crystal  case  functional  remark  reaction energy of the ligand's uptake [eV]
InF$_3$(01-12)  reaction In(dmae)2* + F* + Hdmae(g) → In(dmae)3* + HF(g) (dmae = 2-dimethylaminoethoxide) at a top In atom (originally bonded to 6 F), simulation cell with a 1.17 nm² cross-section parallel to the surface  ωB97M-V//r2SCAN+rVV10  not checked against measurements; crowded by its periodic images  0.26
non-crystalline HfOF$_2$  reaction Hf(NMe2)2* + F* + Ga(NMe2)3(g) → Hf(NMe2)3* + GaF(NMe2)2(g) at a top Hf atom (originally bonded to 6 F), simulation cell with a 1.39 nm² cross-section parallel to the surface  HSE06-D3(BJ)//r2SCAN+rVV10  not checked against measurements; one site of one small amorphous model  0.42
non-crystalline AlF$_3$  reaction Al(py)* + pyridine(g) → Al(py)2* (py = pyridine) at a top Al atom (originally bonded to 5 F), simulation cell with a 1.39 nm² cross-section parallel to the surface  RPBE//r2SCAN+rVV10  not checked against measurements; a state may be metastable; one site of one small amorphous model  -0.74
β-ZrF$_4$(100) bearing one additional ZrF$_4$ unit  reaction Zr* + F* + SiBr4(g) → ZrBr* + SiFBr3(g) at the added Zr atom (originally bonded to 6 F), simulation cell with a 1.54 nm² cross-section parallel to the surface  HSE06-D3(BJ)//r2SCAN+rVV10  not checked against measurements  -0.23